## Sn<sub>2</sub>GeSe<sub>4</sub> (space group C2/m)
LDA results
transverse elastic wave velocity in the polycrystal: 1.764 km s⁻¹
θ<sub>D</sub> from the mean sound velocity: 202.2 K

## CoCuAu4Sn8 (space group P-1)
SevenNet-0 (machine-learned potential) results
transverse elastic wave velocity in the polycrystal: 1.130 km s⁻¹
θ<sub>D</sub> from the mean sound velocity: 134.4 K

## ordered Nb<sub>3</sub>Te<sub>0.5</sub>Se<sub>0.5</sub> (space group Pm-3)
r²SCAN results
transverse elastic wave velocity in the polycrystal: 3.100 km s⁻¹
θ<sub>D</sub> from the mean sound velocity: 395.3 K

## Mg2Sc2RhAg3 (space group I4/mmm)
PET-MAD-S 1.6 (machine-learned potential) results
transverse elastic wave velocity in the polycrystal: 2.243 km s⁻¹
θ<sub>D</sub> from the mean sound velocity: 285.0 K

## In5P4As (space group I-4)
GGA-PBEsol results
transverse elastic wave velocity in the polycrystal: 2.518 km s⁻¹
θ<sub>D</sub> from the mean sound velocity: 283.1 K

## Mg<sub>3</sub>HfTiMnN<sub>6</sub> (space group C2)
SevenNet-l3i5 (machine-learned potential) results
transverse elastic wave velocity in the polycrystal: 4.104 km s⁻¹
θ<sub>D</sub> from the mean sound velocity: 627.6 K

## MgCo2AsP (space group Fmm2)
GGA-PBEsol results
transverse elastic wave velocity in the polycrystal: 2.780 km s⁻¹
θ<sub>D</sub> from the mean sound velocity: 390.5 K

## SiGeC2 (space group Pmn21)
PET-OMat-S (machine-learned potential) results
transverse elastic wave velocity in the polycrystal: 5.529 km s⁻¹
θ<sub>D</sub> from the mean sound velocity: 796.7 K

## Cs<sub>2</sub>K<sub>2</sub>TeSe (space group Imma)
r²SCAN results
transverse elastic wave velocity in the polycrystal: 1.236 km s⁻¹
θ<sub>D</sub> from the mean sound velocity: 116.9 K

## Ti2MoMn3 (space group P4/mmm)
r²SCAN results
transverse elastic wave velocity in the polycrystal: 3.676 km s⁻¹
θ<sub>D</sub> from the mean sound velocity: 516.5 K

## Si<sub>6</sub>Ge<sub>5</sub>C (space group P31m)
PET-MAD-S 1.6 (machine-learned potential) results
transverse elastic wave velocity in the polycrystal: 3.965 km s⁻¹
θ<sub>D</sub> from the mean sound velocity: 489.9 K

## CdHg<sub>4</sub>S<sub>2</sub>Se<sub>3</sub> (space group Cm)
Stillinger-Weber (force field) results
transverse elastic wave velocity in the polycrystal: 1.758 km s⁻¹
θ<sub>D</sub> from the mean sound velocity: 195.8 K

## Cd<sub>2</sub>Zn<sub>2</sub>Te<sub>3</sub>S (space group Cm)
Stillinger-Weber (force field) results
transverse elastic wave velocity in the polycrystal: 2.061 km s⁻¹
θ<sub>D</sub> from the mean sound velocity: 224.6 K

## Ti-Au-Al-Ga compound Ti<sub>2</sub>Au<sub>2</sub>AlGa<sub>3</sub> (space group Fmmm)
PET-MAD-S 1.6 (machine-learned potential) results
transverse elastic wave velocity in the polycrystal: 2.250 km s⁻¹
θ<sub>D</sub> from the mean sound velocity: 298.6 K

## Ca<sub>3</sub>HfTi<sub>2</sub>Ir<sub>3</sub>Ga<sub>3</sub> (space group Imm2)
HSE06 results
transverse elastic wave velocity in the polycrystal: 2.371 km s⁻¹
θ<sub>D</sub> from the mean sound velocity: 308.0 K

## magnesium yttrium chromium boride (MgY<sub>2</sub>CrB) (space group P4/mmm)
HSE06 results
transverse elastic wave velocity in the polycrystal: 3.046 km s⁻¹
θ<sub>D</sub> from the mean sound velocity: 356.1 K

## yttrium scandium carbide (Y<sub>3</sub>Sc<sub>3</sub>C<sub>2</sub>) (space group C2)
r²SCAN results
transverse elastic wave velocity in the polycrystal: 3.136 km s⁻¹
θ<sub>D</sub> from the mean sound velocity: 366.7 K

## Y-Ag-Al-Ga compound Y<sub>6</sub>Ag<sub>4</sub>AlGa (space group I4/mmm)
PET-OMat-S (machine-learned potential) results
transverse elastic wave velocity in the polycrystal: 2.183 km s⁻¹
θ<sub>D</sub> from the mean sound velocity: 252.2 K

## Li-Zn-Sc-Ni compound Li<sub>3</sub>ZnSc<sub>8</sub>Ni<sub>4</sub> (space group I4/mmm)
PET-OMat-S (machine-learned potential) results
transverse elastic wave velocity in the polycrystal: 2.831 km s⁻¹
θ<sub>D</sub> from the mean sound velocity: 356.6 K

## Mn-Fe-Co-Al compound Mn<sub>4</sub>Fe<sub>3</sub>CoAl<sub>4</sub> (space group I4mm)
MACE-MPA-0 (machine-learned potential) results
transverse elastic wave velocity in the polycrystal: 3.733 km s⁻¹
θ<sub>D</sub> from the mean sound velocity: 538.6 K

## Pb8SeSTe6 (space group P-1)
MACE-MPA-0 (machine-learned potential) results
transverse elastic wave velocity in the polycrystal: 1.643 km s⁻¹
θ<sub>D</sub> from the mean sound velocity: 168.6 K

## Ni-Ag-Cu-Al compound Ni<sub>3</sub>AgCu<sub>2</sub>Al<sub>8</sub> (space group Pm)
EAM (force field) results
remark: doubtful: it relaxed to a cell whose proportions differ from the given one's by over 8%
transverse elastic wave velocity in the polycrystal: 2.652 km s⁻¹
θ<sub>D</sub> from the mean sound velocity: 360.3 K

## Na<sub>2</sub>BaSrB<sub>2</sub>O<sub>6</sub> (space group Cm)
SevenNet-l3i5 (machine-learned potential) results
transverse elastic wave velocity in the polycrystal: 2.670 km s⁻¹
θ<sub>D</sub> from the mean sound velocity: 374.2 K

## Ta2TiNb3Pt2 (space group C2)
MACE-MPA-0 (machine-learned potential) results
transverse elastic wave velocity in the polycrystal: 2.586 km s⁻¹
θ<sub>D</sub> from the mean sound velocity: 335.0 K